{"formula": "tetragonal InTaNi2", "sg": "No. 123", "xc": "GGA-PBEsol", "electronic density of states near the Fermi level (within about 0.2 eV) [states/eV per atom]": 0.632, "mean magnitude of the group velocity on the Fermi surface [10⁵ m/s]": 3.483, "Hill-averaged shear modulus GH [GPa]": 50.42, "Young's modulus E in the Hill approximation [GPa]": 136.7, "C11 [GPa]": 205.7, "C12 [GPa]": 153.9}